First-principles data

MoRu₂Co (space group No. 123), neutral Mo-site vacancy (V_Mo), simulation box of 32 atoms; DFT-PBE; density of states within about 0.4 eV of the Fermi energy 1.095 states/eV per atom
Zr₄C₃N(112̄0) surface (space group No. 166), thickness t = 6.6 Å; DFT (LDA); computed band gap 0.00 eV
ordered Sn₀.₅Ge₀.₅S₀.₅Se₀.₅ (space group No. 6), neutral S-site vacancy (V_S) (next to 3 Sn), simulation box of 32 atoms; rev-vdW-DF2; computed widest gap in the density of states around EF 0.289 eV; computed energy gap between occupied and unoccupied states 0.289 eV
rock-salt lead monotelluride(001) surface, thickness t = 16.1 Å; DFT (LDA); computed band gap 0.70 eV [experiment: bulk PbTe (rock salt, Fm-3m): band gap 0.31 eV (300 K)]